{"compound": "HCOOH + Cl → HCOO + HCl reaction with all species adsorbed on Ir(111)", "method": "harmonic transition-state theory on rev-vdW-DF2", "remark": "this method missed its lab check on barriers", "log10 of the forward rate constant in s⁻¹ (200 °C, per site at unit coverages)": 8.7, "log10 of the forward rate constant in s⁻¹ (300 °C, per site at unit coverages)": 9.8, "log10 of the forward rate constant in s⁻¹ (400 °C, per site at unit coverages)": 10.4}
{"compound": "GaInO4Zn", "space_group": "P2/m, #10", "system": "Cr replacing Ga, Ga and Zn ordered in rows, charge +1, spin 1, about Cs symmetry, nucleus: O with 1 Cr at 1.81 Å, 1 Ga at 1.95 Å and 1 Zn at 2.06 Å, 1.81 Å from the atom with the most spin, mean of 2 alike", "method": "PBEsol on HSE06 geometries", "isotropic ¹⁷O hyperfine coupling a [MHz]": 1.11, "axial ¹⁷O hyperfine coupling b (A∥ = a + 2b) [MHz]": -5.42, "quadrupole coupling eQVzz/h of ¹⁷O [MHz]": 5.69, "net spin on the atom (in its Voronoi cell) [electrons]": 0.032}
{"compound": "the aqueous cleavage of the Ge-O bond of Ge(OH)3-OSiH3 (a cluster model of SiGe's oxide) by HCl", "system": "3 further explicit waters, etchant at 1 mol/L, its parts already together, associative path", "method": "ωB97M-V/SMD//B3LYP-D4", "remark": "this method missed its lab check", "electronic energy of the reactant complex relative to the separated reactants [kJ/mol]": -51.4, "electronic energy of the first transition state relative to the separated reactants (Ge-Cl forms) [kJ/mol]": -43.6, "electronic energy of the first intermediate relative to the separated reactants (adduct) [kJ/mol]": -49.7, "electronic energy of the second transition state relative to the separated reactants (2 H transfers) [kJ/mol]": -33.6, "electronic energy of the second intermediate relative to the separated reactants (adduct) [kJ/mol]": -38.3, "electronic energy of the third transition state relative to the separated reactants (Ge-O breaks) [kJ/mol]": -32.4}
{"compound": "SiO2 on Si(110)", "system": "interstitial H (charge +1; 4.3 Å into the amorphous SiO2 from the interface; nearest its centre are H at 0.0 Å, O at 1.0 Å and O at 2.0 Å) in a stack", "method": "PBEsol on HSE06 geometries", "remark": "atoms' shifts narrowly missed their lab check; one small model of the interface", "initial-state Si 2p binding-energy shift caused by the defect (one atom 2.8 Å from the defect's centre) [eV]": 0.75, "initial-state O 1s binding-energy shift caused by the defect (one atom 2.8 Å from the defect's centre) [eV]": 1.04, "initial-state O 1s binding-energy shift caused by the defect (one atom 3.0 Å from the defect's centre) [eV]": 0.98, "initial-state Si 2p binding-energy shift caused by the defect (one atom 3.2 Å from the defect's centre) [eV]": 0.75, "initial-state O 1s binding-energy shift caused by the defect (one atom 3.3 Å from the defect's centre, the lower in value of 2 sorts there) [eV]": 0.69, "initial-state O 1s binding-energy shift caused by the defect (one atom 3.3 Å from the defect's centre, the higher in value of 2 sorts there) [eV]": 0.94}
{"compound": "amorphous oxide of In and Ga in the atomic ratio 3:1", "system": "O atom (bonded to 4 In; 3.64 Å from the defect) at an O vacancy (charge +2; the missing O was bonded to 4 In and 1 Ga; nearest metals Ga at 2.2 Å, In at 2.2 Å, In at 2.4 Å, In at 2.5 Å and In at 2.6 Å)", "method": "DFT (r2SCAN)", "remark": "not checked against measurements; a learned potential made the glass; includes a lasting rearrangement of the glass; without the cell's charged background, about 0.2 eV higher per unit of positive charge; with the core hole its sign may differ", "initial-state O 1s binding-energy shift (relative to its element's mean in the defect-free film) [eV]": -0.44, "initial-state O 1s binding-energy shift (relative to the same atom without the defect) [eV]": -0.12}
{"compound": "beta-N4Si3", "system": "complex of P replacing Si and a N vacancy, charge +1, spin 1/2, on the N site with 3 Si at a mean 1.74 Å, about C1 symmetry, nucleus: Si with 3 N at 1.73 to 1.75 Å, 2.96 Å from the atom with the most spin", "method": "r2SCAN on HSE06 geometries", "remark": "this charge is never the stable one", "net spin on the atom (in its Voronoi cell) [electrons]": 0.193}
{"compound": "wurtzite AlN with P on 8.33% of the anion sites", "system": "stress-free, Al48P4N44 cell", "method": "DFT (r2SCAN)", "static permittivity perpendicular to c (at fixed strain)": 8.42, "static permittivity along c (at fixed strain)": 10.62}
{"compound": "AlHCp adsorbed on Al-terminated RuAl(100)", "method": "rev-vdW-DF2", "net Bader charge on the adsorbate [e]": 0.16, "work function change on adsorption (one adsorbate per 1.07 nm²) [eV]": -0.15, "highest harmonic wavenumber of the adsorbate [cm-1]": 3138}
{"compound": "CH3CCHC adsorbed on the Si-terminated HfSi(210) surface (b < c < a)", "method": "rev-vdW-DF2", "remark": "this method missed its lab check", "formation energy (against CH4(g) and H2(g)) [eV]": 3.62}
{"compound": "pristine NiSi(010) in the Pnma setting with b as the smallest lattice parameter", "system": "O atom (in C3NiO3; bonded to C; one of 3 alike) of reacted Ni(CO)4 (split into C3NiO3 (on Ni and Si) and CO (on Ni)), coverage = 0.89/nm2", "method": "RPBE ΔSCF on r2SCAN+rVV10 geometries", "remark": "its lab check passed, but had no case like this; the thin slab distorts; the surface is metastable, as it has a lower form; other products may be lower", "core-level O 1s binding energy (from the Fermi level, calibrated to one measured line) [eV]": 532.77}
{"compound": "hydroxylated (0001) surface of α-quartz SiO2 with 9.7 geminal Si-OH groups per nm²", "system": "etch step (*O)Si(OH)3 + H2O(g) → *OH + Si(OH)4(g) (H2O breaking the last Si-O back bond, with a neighbouring group of the surface as the proton's relay; once the site has reacted with 1 H2O), 1.44 nm² surface cell", "method": "rev-vdW-DF2//r2SCAN+rVV10", "remark": "r2SCAN+rVV10 missed its lab check on barriers; a higher saddle may lie on the way", "activation barrier (from the adsorbed state) [eV]": 1.67, "transition-state energy (relative to the separated reactants) [eV]": 1.03, "reverse barrier (from the adsorbed products) [eV]": 1.28}
{"compound": "Cu2O(100) with 5.6 bridging OH per nm² (a model of copper's native oxide)", "system": "reaction O-H* + HfCp(NMe2)3 → O-Hf(C5H5)(NMe2)2* + HNMe2 (HfCp(NMe2)3 = (cyclopentadienyl)tris(dimethylamido)hafnium), 1.43 nm² cell, gas at 10 Pa", "method": "transition-state theory on r2SCAN+rVV10", "remark": "this method missed its lab check on sticking probabilities", "log10 of the net rate per site in s⁻¹, ignoring competing reactions (150 °C)": 4.1, "log10 of the net rate per site in s⁻¹, ignoring competing reactions (250 °C)": 4.1, "log10 of the net rate per site in s⁻¹, ignoring competing reactions (350 °C)": 3.9, "log10 of the net rate per site in s⁻¹, ignoring competing reactions (450 °C)": 3.2}